Calculated properties

Formula & Symmetry & Case & Method & Remark & Result \\
\hline
dimerized Si(100) (2×1) fully covered by NH2/H pairs, one per dimer, with the NH2 groups in line along one side of the row & - & Cl atom (bonded to Zr; one of 4 alike) of intact adsorbed ZrCl4, coverage 0.85 per nm² & r2SCAN on r2SCAN+rVV10 geometries & - & Bader charge of Cl (ground state) -0.63 e; Bader charge of Cl (with the core hole, counting its charge) 0.07 e; adsorbate's gain of Bader electrons with the core hole (which overstates the charge transfer) 0.16; range of the initial-state Cl 2p3/2 shifts over the like atoms (highest less lowest) 0.29 eV \\
initially bare amorphous HfO2 surface after substitution of 2 Cl for each of 7.5 O atoms per nm² & - & 1.20 nm² cell & r2SCAN+rVV10 & a rebuilt layer, which a real surface needn't reach; one patch of a glass that a learned potential made; the slab may be too thin & shift of the vacuum level from the unmodified surface (against the potential deep in the slab) 2.04 eV \\
amorphous SiO2 surface bearing 4.1 OH groups per nm² & - & reaction O-H* + O-AlMe(OiPr)* → (O)2Al(OiPr)* + CH4 (later ligand exchange; following O-H* + AlMe2(OiPr) → O-AlMe(OiPr)* + CH4; the grafted Al is bonded to one O and one OH of the surface), 1.45 nm² cell & transition-state theory on ωB97M-V//r2SCAN+rVV10 with a CCSD(T) cluster correction & r2SCAN+rVV10 missed its lab check on barriers; a higher saddle may lie on the way; one patch of a glass that a learned potential made & log10 of the rate constant of crossing the barrier in s⁻¹ (100 °C) -0.3; log10 of the rate constant of crossing the barrier in s⁻¹ (200 °C) 2.4; log10 of the rate constant of crossing the barrier in s⁻¹ (300 °C) 4.1; log10 of the rate constant of crossing the barrier in s⁻¹ (400 °C) 5.3 \\
amorphous indium gallium zinc oxide with an atomic ratio of In:Ga:Zn = 2:1:1 & - & O atom (bonded to 1 In, 1 Ga and 1 Zn; 2.75 Å from the defect) at interstitial H (charge +1; as a hydroxyl; nearest metals In at 2.6 Å, Ga at 2.6 Å, In at 2.7 Å, Ga at 2.8 Å and In at 2.8 Å) & r²SCAN & such values missed their lab check; a learned potential made the glass & quadrupole coupling C_Q of ¹⁷O 5.24 MHz; field-gradient asymmetry η 0.62 \\
antipolar orthorhombic (Pbca) Hf0.5Zr0.5O2 with Y on 6.25% of the cation sites and compensating vacancies on 1.56% of the O sites & - & clamped to the polar phase's (001) plane at -2% biaxial strain, in its own lowest orientation, one quasi-random Hf15Zr15Y2O63 cell & LDA & not checked against measurements & energy relative to the polar Pca21 film -43.0 meV per formula unit \\
amorphous InGaZnO4 of low density (4.75 g/cm³) & - & O atom (bonded to 3 In at 2.01 to 2.11 Å), defect-free, quenched sample 6 & HSE06 on r2SCAN geometries & such values missed their lab check; a learned potential made the glass & quadrupole coupling C_Q of ¹⁷O 5.20 MHz \\
isolated neutral Mg–Y atom pair & - & lowest electronic state found & scalar-relativistic r2SCAN & - & highest occupied orbital energy (1.1 Å apart) -3.27 eV; highest occupied orbital energy (1.2 Å apart) -3.43 eV; highest occupied orbital energy (1.3 Å apart) -3.10 eV; highest occupied orbital energy (1.4 Å apart) -2.91 eV; highest occupied orbital energy (1.5 Å apart) -2.79 eV; highest occupied orbital energy (1.6 Å apart) -2.70 eV \\
aqueous cleavage of the B-N bond of B(OH)2-NHB(NH2)2 (a cluster model of boron nitride) by OH⁻ & - & 3 further explicit waters, etchant at 1 mol/L, associative path & ωB97M-V/SMD//B3LYP-D4 & this method missed its lab check & electronic energy of the reactant complex relative to the separated reactants -57.3 kJ/mol; electronic energy of the first transition state relative to the separated reactants (B-O forms and H transfer) -9.6 kJ/mol; electronic energy of the first intermediate relative to the separated reactants (adduct) -63.4 kJ/mol; electronic energy of the second transition state relative to the separated reactants (H transfer) -29.9 kJ/mol; electronic energy of the second intermediate relative to the separated reactants (adduct) -47.3 kJ/mol; electronic energy of the third transition state relative to the separated reactants (B-N breaks) -38.9 kJ/mol \\
t-Hf0.5Zr0.5O2:Sm (P42/nmc) with 18.8% Sm on the cation sublattice and 4.69% charge-compensating V_O on the O sublattice & - & stress-free, one quasi-random Hf13Zr13Sm6O61 cell & HSE06 on r2SCAN+rVV10 geometries & not checked against measurements; the polar phase is strongly distorted; a more distorted form of the stress-free polar phase is lower; the tetragonal cell is distorted, and is tetragonal only on average; nearer to cubic than to tetragonal; 4f levels left out & highest filled level relative to the polar Pca21 phase's (aligned at the anions) 0.15 eV; lowest empty level relative to the polar Pca21 phase's (aligned at the anions) 0.15 eV \\
exchange reaction SiH(CH3)3(g) + Si2H6(g) → SiH2(CH3)2(g) + CH3SiH2SiH3(g) & - & - & CCSD(T)//ωB97X-D3(BJ) & not checked against measurements & reaction enthalpy at 298 K 6.1 kJ/mol \\
formation of SiF(OH)(AsH2)(SiH3) and H2 from HF and SiH(OH)(AsH2)(SiH3) in aqueous solution & - & undissociated molecules at 1 mol/L in pure water, no explicit solvent & r2SCAN-D4/SMD//B3LYP-D4 & checked against only a few measurements; the continuum hydrates HF too weakly & Gibbs energy of reaction at 25 °C -119.3 kJ/mol \\
InP (110) surface, bare before adsorption, with 5.4 × 10¹⁴ F atoms/cm² adsorbed & - & reaction F(g) → F(surface), 1.47 nm² cell & RPBE//r2SCAN+rVV10 & r2SCAN+rVV10 missed its lab check on metals; a rebuilt layer, which a real surface needn't reach & mean reaction energy (from zero up to this coverage) -3.99 eV \\
Ru(C2H5)(CO)2* → Ru(CO)2* + C2H5* on Ru(0001) & - & - & r2SCAN+rVV10//rev-vdW-DF2 & the same calculation in rev-vdW-DF2 missed its lab check & activation barrier from the adsorbed reactant 0.96 eV \\
asymmetric 70° (1 -1 0)/(5 -1 -12) GB in C11b-WSi2 & - & - & PBEsol + SOC + Landauer transport & the same calculation in r2SCAN missed its lab check on pure metals' clean boundaries; sensitive to the cell, as the crystal has few channels & specific resistance 12.5 fΩ m²; mean electron reflection probability (incident from the (1 -1 0) grain) 61.5 %; mean electron reflection probability (incident from the (5 -1 -12) grain) 68.5 %; Landauer conductance per area 0.05178 ×10¹⁵ S/m² \\
reaction ScBr2(NH2)(g) → ScBr2(g) + NH2(g) & - & - & ωB97M-V//ωB97X-D3(BJ) & not checked against measurements; unsure, as CCSD(T) disagrees & bond dissociation energy at 0 K 4.26 eV \\
amorphous gallium zinc oxide with an atomic Ga:Zn ratio of 1:2 & - & O atom (bonded to 1 Ga and 3 Zn; 2.73 Å from the defect) at interstitial H (charge +1; as a hydroxyl; nearest metals Ga at 2.4 Å, Zn at 2.4 Å, Zn at 2.4 Å, Zn at 2.7 Å and Zn at 2.9 Å) & r²SCAN & not checked against measurements; a learned potential made the glass; includes a lasting rearrangement of the glass; without the cell's charged background, about 0.2 eV higher per unit of positive charge; with the core hole its sign may differ & initial-state O 1s binding-energy shift (relative to its element's mean in the defect-free film) -0.07 eV; initial-state O 1s binding-energy shift (relative to the same atom without the defect) -0.01 eV \\
fifth intermediate in the aqueous cleavage of the Si-N bond of SiF3-NHSiH3 (a cluster model of silicon nitride) by NH2O⁻ & - & 3 further explicit waters, etchant at 1 mol/L, associative path; at this point: adduct & B3LYP-D4/C-PCM & - & Si-N distance (bond to the leaving group) 2.003 Å \\
the gas-phase dissociative electron attachment e⁻ + AlCl3(C2H4) → AlCl2(C2H4) + Cl⁻ & - & - & ωB97M-V//ωB97X-D3(BJ) & not checked against measurements & thermochemical threshold energy at 0 K 0.88 eV \\
amorphous indium gallium oxide with an atomic In:Ga ratio of 2:1 & - & In atom (bonded to 6 O at 2.10 to 2.29 Å), defect-free, quenched sample 2 & LAK on r2SCAN geometries & such values missed their lab check, which had only other elements; a learned potential made the glass; the sign means little, as η is near 1 & quadrupole coupling C_Q of ¹¹⁵In 132 MHz \\
interstitial N2 in an amorphous In–Ga–Zn oxide with atomic ratio In:Ga:Zn = 3:1:1 & - & charge 0, as an N2 molecule, with N bonded to no metal, and N bonded to In at 2.59 Å & r²SCAN & a learned potential made the glass & N-N bond length 1.098 Å; highest harmonic wavenumber of the defect's atoms, with the host held 2337 cm-1; mean Bader charge of that N -0.07 e \\
bare CoSi2(111) slab whose topmost trilayer is Si–Co–Si & - & surface Si atom (bonded to 3 Co and 2 Si, and to Cl and W of the adsorbate; 0.1 Å above the adsorbate-free surface's top heavy atom) beside reacted WCl5 (split into Cl2W (on Co and Si), 2 × Cl (on Si) and Cl (on Co and Si)), coverage 0.91 per nm² & PBEsol ΔSCF on r2SCAN+rVV10 geometries & its lab check passed, but had no case like this; other products may be lower & core-level Si 2p3/2 binding energy (from the Fermi level, calibrated to one measured line) 99.77 eV; core-level Si 2p3/2 binding-energy shift (relative to the substrate's own line) 0.19 eV \\
gas-phase dissociation Cu(allyl)2 → Cu(allyl) + allyl & - & - & PBE0-D3(BJ)//ωB97X-D3(BJ) & not checked against measurements & bond dissociation energy at 0 K 1.49 eV \\
fluorinated wurtzite ZnO (10-10) surface with an F coverage of 11.9 nm⁻² & - & ligand transfer F* + SiCl(CH3)3 → Cl* + SiF(CH3)3, which hands Cl to a top Zn atom (originally bonded to 4 F and 1 O), 1.34 nm² cell & rev-vdW-DF2//r2SCAN+rVV10 & r2SCAN+rVV10 missed its lab check on barriers; the surface is metastable, as it has a lower form & activation barrier (from the adsorbed state) 0.65 eV; transition-state energy (relative to the separated reactants) 0.15 eV; reverse barrier (from the adsorbed products) 1.04 eV; overall barrier (largest rise from any state to a later one, desorption included) 0.65 eV \\
OH-terminated m-ZrO2(-111) (4.5 bridging OH nm⁻²) & - & surface Zr atom (bonded to 6 O, and to N of the adsorbate; 1.2 Å below the adsorbate-free surface's top heavy atom) beside intact adsorbed SiMe3(NHSiMe3), coverage 0.75 per nm² & r2SCAN ΔSCF on r2SCAN+rVV10 geometries & its lab check passed, but had no case like this; a bond of the surface opens; less sure for a transition metal in a compound & core-level Zr 3d5/2 binding-energy shift (relative to the substrate's own line) 0.24 eV; initial-state part of the Zr 3d5/2 shift (relative to the substrate's own line) 0.26 eV; final-state (screening) part of the Zr 3d5/2 shift (relative to the substrate's own line) -0.02 eV \\
hydrogen interstitial (H_i) in amorphous In-W oxide with In:W = 14:1 & - & 156-atom sample no. 1 & r²SCAN & a learned potential made the glass; not checked against measurements; the RPA puts such levels lower in energy & transition level below conduction band (+1/-1, between each charge's most stable site, counting only the hydride at -1) -1.37 eV; transition level below conduction band (+1/-1, between each charge's most stable site) -1.07 eV \\
gaseous InMe(hfac) & - & name: (hexafluoroacetylacetonato)(methyl)indium & B2GP-PLYP-D3(BJ)//ωB97X-D3(BJ) & not checked against measurements & vertical ionization energy 7.85 eV; adiabatic ionization energy 6.67 eV; vertical electron affinity 1.69 eV; adiabatic electron affinity 2.35 eV; anion vertical detachment energy 2.88 eV \\
electron-attachment-induced cleavage of vapor-phase GeH3Cl into neutral GeH2Cl and the atomic hydrogen anion & - & - & CCSD(T)//ωB97X-D3(BJ) & not checked against measurements & thermochemical threshold energy at 0 K 2.84 eV \\
Br3CsHg & Pm-3m, no. 221 & r2SCAN structure & LAK + Boltzmann transport with a constant mean free path & the same calculation in r2SCAN missed its lab check; without dispersion, so weakly bound layers or chains may lie too far apart; its Fermi surface is small, so slight doping could change this greatly; the mean Hall coefficient's sign depends on the scattering that is assumed & ordinary weak-field Hall coefficient at 295 K (negative if electron-like) 113 ×10⁻¹⁰ m³/C \\
adsorbate-free In2O3(111) (bixbyite) & - & top In atom (originally bonded to 5 O) carrying 3 dmae (the surface has 3 H on its O atoms; dmae = 2-dimethylaminoethoxide), 1.78 nm² cell & r2SCAN+rVV10 & a state may be metastable; crowded by its periodic images & Bader charge of the In atom 1.97 e; total Bader charge of the ligands -1.80 e; outward displacement of the In atom 1.00 Å; length of the In atom's shortest bond to the surface 2.15 Å; number of the In atom's remaining bonds to the surface 3 \\
hydroxylated (0001) surface of α-Al2O3 with a bridging OH density of 15.3 nm⁻² & - & reaction O-H* + O-AlMe2* → (O)2AlMe* + CH4 (later ligand exchange; following O-H* + AlMe3 → O-AlMe2* + CH4; the grafted Al is bonded to one O and one OH of the surface), 1.37 nm² cell & transition-state theory on r2SCAN+rVV10 & this method missed its lab check on barriers & log10 of the rate constant of crossing the barrier in s⁻¹ (100 °C) 4.5; log10 of the rate constant of crossing the barrier in s⁻¹ (200 °C) 6.3; log10 of the rate constant of crossing the barrier in s⁻¹ (300 °C) 7.5; log10 of the rate constant of crossing the barrier in s⁻¹ (400 °C) 8.3 \\
a-Ta2O5 with an OH site density of 4.7 sites/nm² & - & reaction [C2H3O2]* + Ru(tmm)(CO)3 → [C2H3O2]Ru(tmm)(CO)2* + CO (Ru(tmm)(CO)3 = tricarbonyl(trimethylenemethane)ruthenium) at a full inhibitor layer of acetic acid (bound by AcOH + OH* → C2H3O2* + H2O; 3.9 per nm²), less one molecule per cell,, 1.27 nm² cell, gas at 10 Pa & transition-state theory on optB88-vdW//r2SCAN+rVV10 & not checked against measurements; from a constrained structure, not a true saddle; one patch of a glass that a learned potential made; the slab has a lower form; with estimated vibrations & Arrhenius activation energy of the reaction from the adsorbed state (250 °C) 1.75 eV; log10 of the rate constant of the reaction from the adsorbed state in s⁻¹ (250 °C) -4.2; log10 of the reverse rate constant in s⁻¹ (250 °C) 9.0; log10 of the reaction probability per collision (250 °C) -9.5 \\
rhombohedral BaO3Ti & - & B atom occupying an O lattice site (B_O) & r2SCAN with HSE06 band edges & a charge may not be stable; the carriers may be the host's own; a further charge may be stable & lowest stable charge -3 e \\